1. rhombohedral LaAlO3 in R-3c, Fe on Al's site, net spin 5 μB at charge 0 and 4 μB at charge -1: r2SCAN ΔQ (0/-1) 2.02 amu^½ Å, largest atomic displacement between the 0 and -1 charge states 0.08 angstrom
2. dissociation of adsorbed SiH4 into SiH3* and H* on the Co/Si-terminated (100) surface of CoSi at an EtCp precoverage of 1.9 nm⁻², surface cell area 1.56 nm²: harmonic transition-state theory on RPBE//rev-vdW-DF2 (remark: the saddle has no imaginary mode on a rigid slab; the saddle is mainly another motion than the bond's breaking) log10 kb (s⁻¹ per site, unit coverages) at 300 °C 10.5, log10 of the reactive sticking probability at 300 °C, assuming no blocking by the layer -0.1
3. β-Si3N4(0001) with 6.0 NH2 and 6.0 NH per nm², reaction N-InMe2* + N2H4 → N-InMe(NHNH2)* + CH4 (co-reactant's ligand exchange; following N-H* + InMe3 → N-InMe2* + CH4; the grafted In is bonded to one N and two NH2 of the surface), 1.50 nm² cell: RPBE//r²SCAN+rVV10 (remark: r2SCAN+rVV10 missed its lab check on barriers; other bonds change too) activation energy from the adsorbed state 1.92 eV
4. N2O* → NO* + N* on Ru(0001) already carrying 2.9 × 10¹⁴ CH2CHCH2/cm², surface cell area 1.02 nm²: r²SCAN+rVV10//rev-vdW-DF2 (remark: the same calculation in rev-vdW-DF2 missed its lab check on clean surfaces' barriers) Ea from the adsorbed reactant 0.21 eV, reverse barrier height, Eb,rev, from products at infinite separation on the surface 2.32 eV, transition-state energy referenced to the vapor-phase reactant -1.60 eV
5. bare NiAl(110) surface, ordered monolayer of the thiol C12H23F3S (R-SH → RS* + ½ H2, R = 12,12,12-trifluorododecyl), grafting density 3.46 molecules/nm², 2 per simulation cell: rev-vdW-DF2 number of gauche dihedrals in the tail chains 0 per cell, average number of bonds anchoring the adsorbate to the surface 2 per molecule, average adsorbate–substrate bond length d(S–Ni) 2.29 angstrom, average adsorbate–substrate bond length d(S–Al) 2.37 angstrom
6. hydroxylated α-Al2O3(0001), with 15.3 bridging OH per nm², reaction O-H* + SiH2(NMe2)2 → O-SiH2(NMe2)* + HNMe2 (first ligand exchange), 1.37 nm² cell: HSE06-D3(BJ)//r²SCAN+rVV10 computed pre-reaction bandgap of the thin slab with surface states included 5.65 eV, ε_HOMO of the starting slab relative to the vacuum level -6.32 eV, energy of the slab's lowest unoccupied state relative to the vacuum level before reaction -0.67 eV, computed gap between the highest occupied and lowest unoccupied levels of the reacted thin slab (surface states included, any gaseous product removed) 5.44 eV, energy of the slab's highest occupied state with respect to vacuum after reaction and desorption of any gaseous byproduct -6.07 eV, position of the reacted slab's lowest empty electronic state relative to E_vac after release of any product gas -0.63 eV
7. ZnSe (F-43m) at a substitutional As doping level of 6.9×10²⁰ cm⁻³ (Se-site dopant fraction x = 3.12%), regularly spaced neutral dopants, constrained to the pristine r2SCAN cell, no SO coupling: TASK on r²SCAN geometries (remark: the same calculation in HSE06 missed its lab check; the mass is rough, as the band is strongly mixed) free-hole optical mass m_opt 0.725 m₀, bare free-carrier plasmon energy 1.14 eV
8. (101) surface of α-cristobalite SiO2 with 4.9 Q³ silanols/nm², band of the bend of OH bonded to Si and Zr (one mode per cell) at the reacting site after the step O-SiMe3* + ZrCl4 → O-ZrCl3* + SiMe3Cl (earlier: SiMe3(NMe2) binds at O-H and loses NMe2 as HNMe2), cell area 1.6 nm²: r²SCAN+rVV10 (remark: such values missed their lab check in r2SCAN+rVV10; the product may have lower forms) harmonic frequency ω 1117 cm^-1
9. Ag in Fm-3m, vacancy-mediated migration of beryllium, substitutional on the Ag site, paired with V_Ag: optB86b-vdW on r²SCAN geometries (remark: not checked against measurements) Em (3D) 0.30 eV, highest saddle-point energy for solute jumps, relative to the most stable solute–vacancy pair 0.29 eV, Eb(solute–vacancy), with Eb > 0 for attraction 0.01 eV
10. MoP in P-6m2, Zn on P's site, rich limits set by the pure elements or spontaneous vacancies, ignoring other compounds: RPBE on r²SCAN geometries (remark: not checked against measurements) Zn impurity formation energy in the Mo-rich limit, referenced to bulk Zn 0.83 eV, Zn impurity formation energy in the P-rich limit, referenced to bulk Zn 2.08 eV
11. clean m-HfO2(-111), surface O atom (bonded to 2 Hf, and to Al of the adsorbate; level with the adsorbate-free surface's top heavy atom) beside intact adsorbed AlMe3, coverage = 0.76/nm2: r²SCAN ΔSCF on r²SCAN+rVV10 geometries (remark: its lab check passed, but had no case like this) binding energy Eb of the oxygen 1s level with respect to the vacuum level of the surface without adsorbates (calibrated to one measured line) 535.12 eV, O 1s BE shift from the substrate signal -0.36 eV, O 1s initial-state shift vs. the substrate line -0.79 eV, final-state (screening) contribution to the O 1s binding energy shift from the substrate line 0.43 eV
12. ordered Mg0.5Zn0.5Se in P-4m2, substitutional boron on the selenium site (B_Se), ordered phase of the alloy: HSE06 E_ZPL (hole capture, initial charge -1) 1.50 eV, Franck–Condon shift for hole capture at charge -1 0.56 eV, avg. phonon energy (h⁺ capture at q = -1) 30 meV, lower limit of the Huang-Rhys parameter for hole capture at q = -1 18.7, classical barrier for nonradiative hole capture in charge state -1 0.40 eV, PL peak position for radiative hole capture by the -1 charge state 0.95 eV
13. Ge(100)-(2×1), with one H on each dimer atom, etch step (*Ge)GeBr3 + Br(g) → *Ge• + GeBr4(g) (Br• breaking the last Ge-Ge back bond; once the site has reacted with 2 HBr), 1.28 nm² cell: r²SCAN+rVV10 (remark: this method missed its lab check on barriers; a barrierless path may exist; its electronic state is in doubt; semilocal DFT tends to lower or remove radicals' barriers) ETS − EIS 0.33 eV, backward barrier from the adsorbed product state 0.83 eV
14. amorphous indium gallium zinc oxide with an atomic ratio of In:Ga:Zn = 3:2:1, O atom (bonded to 3 In and 1 Ga at 1.94 to 2.50 Å), pristine structure from quench run 5: LAK on r²SCAN geometries (remark: such values missed their lab check; a learned potential made the glass) ¹⁷O NMR quadrupolar coupling parameter C_Q 3.63 MHz
15. bulk body-centred tetragonal (P42/mnm) GaN: LDA on r²SCAN+rVV10 geometries (remark: not checked against measurements) energy relative to bulk wurtzite (P63mc) 124.9 meV per cation
16. amorphous indium gallium zinc oxide with an atomic ratio of In:Ga:Zn = 3:1:1, In atom (with a share of the trapped electrons; neighbours O at 2.17, 2.18 and 2.19 Å; nearest metal Zn at 3.01 Å; 1.89 Å from the defect) at an O vacancy with one H 2.7 Å away (charge -1; as H on metal; the missing O was bonded to 4 In; the metals nearest to the vacant site are In at 1.9 Å, In at 2.3 Å, In at 2.6 Å, In at 2.7 Å and In at 2.8 Å): r2SCAN (remark: a learned potential made the glass; it may ionize in a larger cell; metals trap two of the electrons, and in HSE06 such forms are almost never as stable as charge +1) ns(defect) − ns(no defect) within the same atom's sphere 0.18
17. cubic Y2O3, ruthenium at an interstitial site (Ru_i), minimum-energy geometry along the jump path: PBEsol (remark: the supercell may bias an open shell's anisotropy; not checked against measurements) lowest principal value of the force dipole tensor at defect charge q = +2, Fermi level at the top of the valence band (positive when it dilates the crystal) 3.5 eV, middle principal elastic dipole moment at charge +2, Fermi level at VBM (sign convention: positive expands the crystal) 3.5 eV, elastic dipole tensor, max. principal value (q = +2, EF at VBM, > 0 for expansion) 11.3 eV
18. TiN(001)/amorphous SiO2/TiN(001) with an excess of 1.7 O atoms nm⁻², N atom (bonded to 1 Si at 1.72 Å and 5 Ti at 2.16 to 2.66 Å; 3.0 Å from the defect's centre; 0.5 Å outside the electrode's outer plane) at an N vacancy (in the electrode's outer plane) in a stack: r²SCAN ΔSCF (remark: atoms' shifts narrowly missed their lab check; one small model of the interface) Fermi-level-referenced N 1s binding energy (calibrated with one measured line) 397.57 eV, N 1s core-level shift relative to the mean binding energy inside the defect-free electrode 0.35 eV
19. N_O defect near the interface between amorphous HfO2 and the amorphous InGaZn4O7 beneath it, distance to interface 2 = 0.7 Å, in a-HfO2, Hf coordination number 3: TASK (remark: one site in one model; not converged with the cell's size; the same calculation in HSE06 missed its lab check) U_eff = E(q+1) + E(q−1) − 2E(q) at q = 0 -0.44 eV
20. regular O atom near the interface of SiO2 on 4H-SiC(1-100), 2.0 Å into the amorphous SiO2 from interface 1, total charge +1, reaction: among the atoms of H in a bond of the channel, a step that breaks C-H and forms O-H: r²SCAN + harmonic transition-state theory (remark: one path at one site in one model; a more direct path may be much lower; the products have a lower arrangement; only H's modes are counted; no tunnelling; not checked against measurements) factor by which the reverse reaction is faster with hydrogen than with deuterium at 125 °C 2.8, factor by which the reverse reaction is faster with hydrogen than with deuterium at 400 °C 1.9
21. gas-phase reaction Hf(CH3O)(MeCp)2(CH3) + cyclo[OSiH2OSiH2] → Hf(OSiH2OSiH2(cyclo[C(CH3)CHCHCHCH]))(CH3O)(MeCp)(CH3), second reactant: a molecular model of a siloxane ring of two Si; surface modeled: silica: ωB97M-V//ωB97X-D3(BJ) (remark: not checked against measurements) H(TS) − H(separated reactants) at 298 K on the singlet (S = 0) surface 65.2 kJ/mol
22. Ge-Ge bond cleavage in GeH2(GeH3)-GeH3 (a cluster model of germanium) by HF2⁻ in aqueous solution, 4 extra explicit H2O, [etchant] = 1 M, direct route, no adduct: ωB97M-V/SMD//B3LYP-D4 (remark: this method missed its lab check; rough, as its top isn't a saddle; ωB97M-V's barriers for Ge and SiGe are far above those from measured etch rates) contribution of the gas-phase electronic energy to Δ‡G at T = 25 °C 76.4 kJ/mol, continuum solvation component of the Gibbs free energy barrier at 25 °C 26.2 kJ/mol, contribution of the zero-point energy change to the free energy of activation at 25 °C -4.6 kJ/mol, thermal enthalpy term in the activation free energy at 25 °C 4.2 kJ/mol, entropic contribution (−TΔS‡) to the Gibbs free energy of activation at 25 °C 40.8 kJ/mol
23. bare RuAl(110) surface, ordered monolayer of the phosphonic acid C8H19O3P (R-PO(OH)2 → RPO3* + H2, R = octyl): BEEF-vdW on rev-vdW-DF2 geometries (remark: this kind of calculation missed its lab check; r2SCAN+rVV10's magnetism here may be an artefact; at one density or more, the molecules pull a cation off the surface, and may etch it) packing density with the lower energy per molecule (3.19 vs. 3.99) 3.19 molecules/nm²
24. amorphous Ga-Zn-O with Ga:Zn = 1:1, O atom (bonded to 1 Ga and 3 Zn; 3.01 Å from the defect) at interstitial H (charge +1; as a hydroxyl; nearest metals Ga at 2.4 Å, Zn at 2.7 Å, Ga at 2.8 Å, Zn at 2.8 Å and Ga at 3.4 Å): HSE06 on r²SCAN geometries (remark: such values missed their lab check; a learned potential made the glass) ¹⁷O NMR quadrupolar coupling parameter C_Q 2.64 MHz
25. reaction Ir(acac)3* → Ir(CH3C(O)CC(CH3)O)(acac)2* + H* on Ir(211) precovered with 2.2 B per nm², 1.82 nm² cell, acac: acetylacetonate: rev-vdW-DF2 (remark: this method missed its lab check on clean surfaces' barriers) Ea from the adsorbed reactant 1.07 eV, transition-state energy referenced to the vapor-phase reactant -1.92 eV
26. aqueous-phase ligand exchange [Y(C6H4O2)(H2O)6]⁺ + C6H4O2²⁻ → [Y(C6H4O2)2(H2O)4]⁻ + 2 H2O, ligand, in any protonation state: catecholate: r²SCAN-D4/SMD//B3LYP-D4 with 12 explicit outer waters (remark: the same calculation in ωB97M-V/SMD missed its lab check; the method's mean absolute error on like measurements is 2.9 log units) log10 K_assoc at T = 25 °C 6.7
27. CO-precovered Mo(110) (9.1 CO per nm²) with adsorbed Mo(C6H6)(CO)3, surface cell area 1.75 nm²: rev-vdW-DF2 (remark: this method missed its lab check on clean surfaces; it may split as it lands) shift in adsorption energy vs. the clean surface (positive if weaker) 0.55 eV
28. SiHMe3 adsorbed on bare Cu(100), coverage 0.99 per nm², intact: rev-vdW-DF2 (remark: the same calculation in r2SCAN+rVV10 missed its lab check) E_ads (negative for stable adsorption) -0.59 eV
29. amorphous In-Zn-O with In:Zn = 1:2, O atom (bonded to 4 In; 2.95 Å from the defect) at an O vacancy (charge +2; the missing O was bonded to 2 In and 2 Zn; nearest metals Zn at 1.7 Å, In at 2.2 Å, In at 2.3 Å, Zn at 2.9 Å and Zn at 3.2 Å): HSE06 on r²SCAN geometries (remark: such values missed their lab check; a learned potential made the glass) ¹⁷O NMR quadrupolar coupling parameter C_Q 1.81 MHz
30. Hf2Si2O5N2 in the amorphous state, reaction Si-O + H2 → Si-H + H-O of one molecule with one Si-O bond, at one 1.63 Å bond picked for a low product, with the attacked Si bonded to 1 O and 3 N, and the leaving O to 1 Si and 2 Hf at angles of 123° and 126° to the bond: rev-vdW-DF2 on r²SCAN+rVV10 geometries (remark: not checked against measurements; a learned potential made the glass; the search is unsure in glasses with a metal) pre-reaction complex (PRC) formation energy from the free gas molecule and the empty glass host -0.16 eV
31. Gd-doped tetragonal (P42/nmc) Hf0.25Zr0.75O2 with Gd on 6.25% of cation sites and compensating vacancies on 1.56% of O sites, zero stress, one Zr23Hf7Gd2O63 special quasirandom structure (SQS): r2SCAN (remark: not checked against measurements) one third of the trace of the optical dielectric tensor 4.93
32. the reaction Co(CO)2* → Co(CO)* + CO* on Al/Co-terminated CoAl(110) precovered with 13.2 Al per nm², 0.91 nm² cell: harmonic transition-state theory on RPBE//rev-vdW-DF2 log10 kf(200 °C) in s⁻¹ 5.1, log10 kf(300 °C) in s⁻¹ 6.5, log10 kf(400 °C) in s⁻¹ 7.4, log10 kb (s⁻¹ per site, unit coverages) at 300 °C 5.9